DFT results

| formula | case | functional | remark | surface work function prior to functionalisation [eV] |
|---|---|---|---|---|
| clean Ir(111) single-crystal surface | ordered monolayer of the amine C4H11N (R-NH2 → RNH2*, R = butyl), 5.24 molecules per square nanometre, with 1 in the computational cell | BEEF-vdW on rev-vdW-DF2 geometries | not checked against measurements | 5.72 |